| compound | space group | case | functional | remark | result |
|---|---|---|---|---|---|
| gas-phase dissociation SeH(NEtMe) → Se(NEtMe) + H | - | - | PBE0-D3(BJ)//ωB97X-D3(BJ) | not checked against measurements | 0 K bond dissociation energy 2.61 eV |
| Ir monomer on Al(111) | - | - | r²SCAN+rVV10 | the adatom is metastable, as it's lower once it enters or rearranges the surface | nearest-neighbor Al distance at the lowest-energy site 2.30 angstrom; adatom height at the lowest-energy site, relative to the outermost atom of the clean surface 1.44 angstrom; magnitude of the Hirshfeld atomic spin population N↑ − N↓ of the adatom at the minimum-energy site 0.00 Bohr magnetons |
| clean AlAs(110) | - | gain peak (mostly the rock of CH3 bonded to C) in the infrared difference spectrum (after less before, reacting groups only, field normal to the surface, 20 cm-1 line width) of the step AsH2C(CH3)3(g) → AsHC(CH3)3* + H* (at two bonded surface atoms (bare Al and bare As)), computational cell 1.4 nm² in area | r²SCAN+rVV10 | the product may have lower forms | wave number (harmonic) 1174 cm^-1 |
| interstitial O at the Σ9 (221)[1-10] symmetric tilt grain boundary in fluorite CoSi2 | - | most energetically favourable interstice, solute density of one atom per 1.27 nm² | DFT-r2SCAN | not checked against measurements | segregation energy, E_seg, with the solute at an interstitial site in bulk CoSi₂ as reference (negative for attraction) -1.18 eV |
| heavily scandium-doped ZnO (P63mc, 6.25% of the zinc replaced, 2.6×10²¹ dopant atoms/cm³) | - | regularly spaced neutral dopants, constrained to the pristine r2SCAN cell, no SO coupling | LAK on r²SCAN geometries | not checked against measurements | ε_F − ε_c for rigid undoped-host bands at matched electron concentration 1.737 eV; Fermi-level density of states N(E_F) for the same number of electrons in rigid host bands 3.3e+21 per eV per cm³ |
| Ta | Im-3m | Cu on Ta's site | RPBE | the same calculation in PBEsol missed its lab check | relaxation volume -5.1 Å3; dE_f/dε for biaxial strain in the (110) plane, tension positive 59 meV/%; formation energy change per unit tensile strain under [100] uniaxial stress 15 meV/% |
| amorphous Ta₂O₅ at a coverage of 4.7 OH/nm² after conversion of one O-H* site to O-Ru(CO)₃(tmm·H)* by Ru(tmm)(CO)₃ with no gaseous byproduct | - | reaction Ru(CO)3(tmm·H)* + H2 → Ru(CO)2(tmm·H)(H2)* + CO, 1.27 nm² of surface per supercell | r²SCAN+rVV10 | not checked against measurements; a lower path may exist; one patch of a glass that a learned potential made; the slab has a lower form | E_a from the adsorbed state 1.35 eV; E_TS relative to the separated reactants 1.05 eV |
| wurtzite AlN with Sc on 16.7% of the cation sites | - | (0001) film at -3% biaxial strain, one quasi-random Al40Sc8N48 cell, single domain | DFT-r2SCAN | not checked against measurements | elastic modulus C11 393 GPa; elastic modulus C12 177 GPa; elastic modulus C13 130 GPa; elastic modulus C33 371 GPa; elastic modulus C44 92 GPa |
| individual copper adatom on the surface of monolayer 1T-SnS₂ | - | - | r²SCAN+rVV10 | this method missed its lab check on metal adatoms | adatom adsorption energy E_ads (gas-phase atom as zero, negative if bound) -3.172 eV |
| TaI5 | Pnma | - | rev-vdW-DF2 | on a k-mesh that can miss the band edges | calculated bandgap 1.0 eV |
| CBr + Br⁺ + 2e⁻ channel in the electron ionization of gas-phase CBr₂ | - | - | r²SCAN-D4//ωB97X-D3(BJ) | - | reaction threshold energy from thermochemistry at 0 K 14.59 eV |
| shorted Hf₀.₅Zr₀.₅O₂-based FeCAP (Pca21 phase, (001) orientation) with Rh(001) electrodes | - | single-domain ordered-alloy film of 8 cation layers, abrupt interfaces, fcc-Rh coherently strained to the film, cubic fluorite as the polarization reference | r²SCAN+rVV10 | not checked against measurements; the electrode is strained by up to 6.2%; an electrode reconstructed | out-of-plane electric field E_film (negative if opposed to the polarization P) 2.2 MV/cm |
| gas-phase reaction RhCp(chd) → RhCp + chd | - | chd: 1,3-cyclohexadiene | r²SCAN-D4//PBE0-D3(BJ) | not checked against measurements | BDE_298 349.3 kJ mol⁻¹ |
| bixbyite-type Y₂O₃(111) with 4.6 HF per nm² adsorbed on the clean surface | - | removal of one surface atom as H2O(g), periodic surface cell, 1.94 nm² in area | r²SCAN+rVV10 | not checked against measurements; a rebuilt layer, which a real surface needn't reach; an upper bound | lowest removal energy found among the sites, with any ligands supplied by the surface 1.87 eV |
| gas-phase dissociation TaF4(NHtBu)⁻ → TaF3(NHtBu)⁻ + F | - | - | ωB97M-V//ωB97X-D3(BJ) | not checked against measurements | dissociation energy D_0 5.64 eV |
| the aqueous conversion of [Fe(C2H4NO2)(H2O)4]²⁺ (octahedral, sextet, ligand bound by 1 O on N and 1 carbonyl O, protonated at amide N) to [Fe(C2H5NO2)(OH)(H2O)4]²⁺ (octahedral, sextet, ligand bound by 1 carbonyl O, protonated at O on N and amide N) | - | balanced by liquid water; ligand, in any protonation state: acetohydroxamate | ωB97M-V/SMD//B3LYP-D4 with no outer waters | not checked against measurements | standard ΔG at 25 °C 35.1 kJ mol⁻¹ |
| trigonal Al₃Cu₂ | P3̄m1, no. 164 | Cuᵢ | r²SCAN + dilute-defect thermodynamics | not checked against measurements | effective E_f of the defect in stoichiometric material at low T 0.40 eV |
| H_i in a supercell of m-HfO₂(010) between Mo(110) electrode slabs | - | located in the electrode at a distance of 3.2 Å from interface #1, areal concentration 9.4×10¹³ cm⁻² | DFT-r2SCAN | one site in one model; only its sign was checked against measurements | electron barrier shift (positive for an increase in effective work function) -0.03 eV |
| bare NiO(100) | - | etch step ClF3(g) → ClF2 (on 2 Ni) + F (on 1 Ni) (ClF3 breaking its Cl-F bond), 1.38 nm² cell | HSE06-D3(BJ)//r²SCAN+rVV10 | not checked against measurements; no Hubbard U | reaction energy referenced to the separated reactants -1.71 eV |
| the reaction N2* → 2 N* on Co(0001) | - | - | harmonic transition-state theory on optB88-vdW//rev-vdW-DF2 | the same calculation in rev-vdW-DF2 missed its lab check on barriers | log10(k_1/s⁻¹), forward step, T = 200 °C -5.8; log10(k_1/s⁻¹), forward step, T = 300 °C -2.7; log10(k_1/s⁻¹), forward step, T = 400 °C -0.5; log10 of the reverse rate constant in s⁻¹ at 300 °C, per site at unit coverages -5.6; base-10 logarithm of the reactive sticking coefficient at 300 °C -13.3 |
| Y(EtCp)3 adsorbed on α-cristobalite SiO2(101) with 4.9 single silanols per nm² | - | molecular adsorption, coverage 0.61 nm⁻² | r²SCAN+rVV10 | - | Bader net charge on the adsorbed molecule or its fragments 0.05 e; ΔE_vac on adsorption -0.14 eV |
| orthorhombic Hf0.5Zr0.5O2(100) on amorphous SiO2 | - | Hf atom (bonded to 6 O at 2.10 to 2.34 Å and 1 Si at 2.83 Å; 1.9 Å from the defect's centre; 1.3 Å into the orthorhombic Hf0.5Zr0.5O2 from the interface) at an O vacancy (charge -1; spin moment 1 μB; 0.3 Å into the orthorhombic Hf0.5Zr0.5O2 from the interface) in a stack | HSE06 ΔSCF | atoms' shifts narrowly missed their lab check; one small model of the interface; the alloy is an ordered stand-in; the mean of any spin-split line; the frozen core made Hf's shifts 21% too large in test molecules | core-level Hf 4f binding-energy shift (relative to the mean line inside the orthorhombic Hf0.5Zr0.5O2 without the defect) -1.26 eV |
| amorphous In-Ga-Zn oxide (In:Ga:Zn = 2:1:1) | - | In atom (with a share of the trapped electrons; neighbours O at 2.16, 2.27, 2.35 and 2.45 Å; nearest metal In at 2.91 Å; 2.9 Å from the defect) at interstitial H (charge -1; as a hydroxyl; nearest metals Zn at 2.4 Å, Ga at 2.9 Å, In at 2.9 Å, In at 2.9 Å and In at 3.0 Å) | DFT-r2SCAN | a learned potential made the glass; it may ionize in a larger cell; metals trap two of the electrons, and in HSE06 such forms are almost never as stable as charge +1 | change in atomic-sphere s occupancy Δn_s (same atom, with the defect minus without) 0.16 |
| Si dangling bond (backed by two N and one O) near the interface of SiO2 on Si3N4 | - | 0.7 Å deep in a-Si₃N₄, measured from interface 2 | HISS | one site in one model; shallow levels aren't counted; its depth differs with its charge | energetically favored charge state with the Fermi level at the top of the valence band of amorphous Si₃N₄ 1 e; defect charge state with the Fermi level at the conduction band edge of amorphous Si₃N₄ -1 e |